Calculated properties

| Formula | Symmetry | System | Method | Remark | Result |
|---|---|---|---|---|---|
| chlorine-passivated Si(100)-2×1 surface with one chlorine atom on each dimer atom | - | etch step (*Si)2(*SiCl)SiCl + ClF(g) → (*Si)2SiClF + *SiCl2 (ClF breaking the Si-Si dimer bond), supercell cross-section 1.18 nm² | HSE06-D3(BJ)//r2SCAN+rVV10 | its k-points omit Γ, so the gap may be too wide; the molecule's second half may instead land elsewhere or escape | theoretical energy gap E_g of the thin slab with its surface states after reaction, before product desorption 2.04 eV |
| Si–O scission by H2F3⁻(aq) in Si(OH)3-OPO(OH)2 (PSG cluster model) | - | with 3 extra explicit water molecules and 1 M etchant, via an associative route | LC-ωPBE-D3(BJ)/SMD//B3LYP-D4 | this method missed its lab check | Gibbs free energy of association of the separated reactants into the reactant complex at 25 °C -25.0 kJ mol⁻¹; G(TS1) − ΣG(isolated reactants) at 25 °C (Si–F bond formation and 4 H transfers) 16.1 kJ mol⁻¹; G(first intermediate, adduct) − G(separated reactants) at 25 °C -22.2 kJ mol⁻¹; Gibbs free energy of TS2 (2 H transfers) relative to the separated reactants at 25 °C 7.0 kJ mol⁻¹; ΔG of the second intermediate vs. separated reactants (adduct, 25 °C) -26.7 kJ mol⁻¹; Gibbs free energy change from the isolated reactants to the third transition state (coupled Si-O cleavage and H transfer) at 25 °C -8.5 kJ mol⁻¹ |
| cubic ZrN | Fm-3m | random distribution of F on the N sublattice, concentration 6% on the nitrogen sublattice, 2.9 per 100 sites overall | PBEsol | - | rms displacement u_rms of atoms from their lattice sites 0.07 Å; maximum principal strain across cells, referenced to the volume-matched perfect crystal, with an uncertainty of up to 2 percentage points 0.1 % |
| HfSiO4 | I41/amd | B on Si's site next to N on O's site, charge -1, spin 1/2, about Cs symmetry, nucleus: Si with 4 O at 1.62 to 1.63 Å, 4.12 Å from the atom with the most spin | DD-PBE0 on HSE06 geometries | the isotropic part lacks core polarization | ²⁹Si a_iso 1.00 MHz; ²⁹Si dipolar hyperfine coupling T (A∥ = a_iso + 2T) -0.20 MHz |
| amorphous 3:2:1 indium-gallium-zinc oxide | - | O atom (bonded to 3 In at 2.08 to 2.10 Å), undefected host, quenched structure no. 5 | LAK on r2SCAN geometries | such values missed their lab check; a learned potential made the glass | ¹⁷O quadrupole coupling constant (C_Q) 4.19 MHz |
| zinc-blende ZnSe | F-43m | vacancy of Se, charge 0, atom: Zn with 3 Se at 2.38 Å, 3.0 Å from the defect | HSE06 ΔSCF on r2SCAN geometries | such values missed their lab check, which had only other elements | Zn 2p core-level shift (CLS) referenced to the ideal bulk crystal 0.59 eV |
| reaction Ni(CH2CHCH2)(Cp)* → Ni(Cp)* + CH2CHCH2* on Ni/Si-terminated NiSi(111) precovered with 2.6 H per nm² | - | cell cross-section 1.16 nm^2 | rev-vdW-DF2 | the barrier may be too high, as the path starts above the reactants' lowest state; the layer rearranges into a higher form than its reference, and a lower one may exist | nickel-carbon distance in the activated complex (bond being broken) 2.84 Å; magnitude of the imaginary vibrational wavenumber at the saddle point, slab kept rigid 91 cm^-1; q_ads(TS), net Bader charge -0.64 e; change in forward activation energy on including zero-point energy -0.04 eV |
| monoclinic ZrO2 | P21/c | C on O's site next to La on Zr's site, charge +3, at a 3-fold site of O, C1 symmetry, local vibrational mode: the 2nd highest of 3, an asymmetric O-C-O stretch | HSE06 at r2SCAN's lattice | its lab check passed, but had no case like this; the structure may be metastable in r2SCAN | harmonic vibrational wavenumber 1274 cm^-1 |
| gaseous TaHF3 | - | name: trifluorohydridotantalum | binary-encounter-Bethe (BEB) theory on G0W0 levels//ωB97X-D3(BJ) | not checked against measurements | 70 eV total electron ionisation (EI) cross-section 8.01 Å²; 100 eV total electron ionisation (EI) cross-section 8.32 Å²; 200 eV total electron ionisation (EI) cross-section 7.34 Å²; 500 eV total electron ionisation (EI) cross-section 4.73 Å²; 1000 eV total electron ionisation (EI) cross-section 2.98 Å² |
| amorphous gallium-zinc oxide (1:1 Ga:Zn) | - | Ga atom (bonded to 4 O; 3.98 Å from the defect) at an O vacancy holding two H (charge +2; as one H on metal and a hydroxyl; the missing O was bonded to 2 Ga and 1 Zn; nearest metals Ga at 1.7 Å, Ga at 1.9 Å, Zn at 2.3 Å, Zn at 2.7 Å and Ga at 3.4 Å) | HSE06 on r2SCAN geometries | such values missed their lab check; a learned potential made the glass | quadrupole interaction constant C_Q of the ⁷¹Ga nucleus -10.0 MHz |
| ABC-type thermal Ru ALD on Ru(10-11) with RuCp2 (A), O2 (B) and H2 (C) | - | doses: 10 Pa for 2 s then 100 Pa for 10 s then 100 Pa for 10 s, with 5 s purges | a mean-field microkinetic model on r2SCAN+rVV10//rev-vdW-DF2 (worse than guessing on published processes) | this model missed its lab check; the model has no sink for the precursor's carbon, so any that stays limits growth; no growth of Ru; that may be false, as this functional puts deposition too far uphill; a gap in growth may be false, as a full layer can jam in the model | net Ru loading per cycle at T = 300 °C 0.00 atoms/nm² |
| cubic Ta | Im-3m | Sc solute substituting for Ta at the screw dislocation with Burgers vector 1/2⟨111⟩, Burgers vector b = 1/2⟨111⟩, ξ = ⟨111⟩, linear defect density of 1 per 8.5 Å | RPBE on PBEsol geometries | the same calculation in r2SCAN missed its lab check | dislocation binding energy E_b (E_b > 0 means attraction) 0.23 eV |